r2SCAN+D3(BJ) run on Sr2Ca2SiGe (space group Imma) (remark: doubtful: it includes the strain energy of another functional's geometry) finished: energy of mixing from SrCaGe and SrCaSi in the P4/nmm structure = 0.050 meV/atom